Calculated properties

HSE06-D3(BJ)//r2SCAN+rVV10 run on bulk MgCl2 (R-3m), etch reaction MgCl2(s) + 2 H2(g) → MgH2(g) + 2 HCl(g) (remark: only r2SCAN+rVV10 has a lab check's verdict) finished: overall reaction energy per atom removed = 6.47 eV
HSE06 on r2SCAN geometries run on non-crystalline In–Ga–Zn oxide with [In]:[Ga]:[Zn] = 2:1:2, In atom (bonded to 5 O; 3.78 Å from the defect) at interstitial H (charge +1; as a hydroxyl; nearest metals In at 2.5 Å, In at 2.7 Å, In at 2.8 Å, Zn at 2.8 Å and In at 2.9 Å) (remark: such values missed their lab check, which had only other elements; a learned potential made the glass; includes a lasting rearrangement of the glass; the sign means little, as η is near 1) finished: quadrupole coupling C_Q of ¹¹⁵In = 240 MHz
HSE06 hybrid DFT run on half-Heusler NiSbZn (remark: not checked against measurements) finished: Fermi surface area summed over both spins = 31.0 Å⁻², mean Fermi velocity = 11.2 ×10⁵ m/s, density of states at the Fermi level = 0.296 states/(eV atom)
HSE06 on r2SCAN geometries run on amorphous Ga-Zn oxide (Ga:Zn = 1:1), O atom (bonded to 4 Zn at 1.96 to 2.09 Å), defect-free, quenched sample 2 (remark: such values missed their lab check; a learned potential made the glass) finished: quadrupole coupling C_Q of ¹⁷O = 0.94 MHz